Task: estimate the r2SCAN meta-GGA result for Sc at the Mg position in layered hexagonal MoMgN2 (1 in 8) (remark: doubtful: the moment doesn't fit the electron count, so bands are partly filled on this k-mesh).
Answer: theoretical largest eigenvalue gap in the neighborhood of the Fermi level 0.554 eV and theoretical energy separation between the highest filled and lowest empty states 0.000 eV

Q: What does LC-ωPBE give for Ge5Si7 in Pmm2?
A: The theoretical largest eigenvalue gap in the neighborhood of the Fermi level is 4.985 eV and the theoretical energy separation between the highest filled and lowest empty states is 4.985 eV.

Task: estimate the r2SCAN meta-GGA result for I substituting for Br (site 2 of 2) in Tl2InBiBr6 in R3 (1 in 18).
Answer: theoretical largest eigenvalue gap in the neighborhood of the Fermi level 1.775 eV and theoretical energy separation between the highest filled and lowest empty states 1.775 eV

Q: What does LC-ωPBE give for a neutral missing Te atom (site 6 of 9) in Zn10STe9 in P1, triclinic (40-atom cell)?
A: The theoretical largest eigenvalue gap in the neighborhood of the Fermi level is 6.001 eV and the theoretical energy separation between the highest filled and lowest empty states is 6.001 eV.